Calculated properties

Compound  Symmetry  System  Theory  Remark  Result
GaTe  -  two-dimensional (2D) nanosheet, bilayer, 180° twist, Te above a hollow site  HSEsol  -  electron affinity 3.81 eV
MgCdSi2As2P2  P-4, tetragonal  m/n superlattice, m = 2, n = 2  DFT-r2SCAN  -  hole mass (harmonic mean over directions) 0.302 m_e
L10 PdPt  -  m/n superlattice, m = 1, n = 1  EAM (force field)  -  volume 14.7 Å³/atom
PdRuFe4  Cmmm, orthorhombic  m/n superlattice, m = 1, n = 1  revTPSS  -  density of states within about 0.4 eV of the Fermi level 0.915 states/eV per atom; spin polarisation near the Fermi level -15.46 %; largest spin moment on one atom 2.758 μB
CaAl2Si2-type BaCd2As2  P-3m1, trigonal  -  DFT-PBE  -  volume 28.3 Å³/atom
In2PSb  R3m, rhombohedral  -  DFT-HSE06  -  calculated band gap 0.00 eV
antiperovskite CdCNi3  -  -  DFT-PBEsol  -  volume 11.1 Å³/atom
Ge2SbBiSe5  -  sheet, two layers, parallel, Se over Sb  DFT (LDA)  doubtful  ionization energy 5.38 eV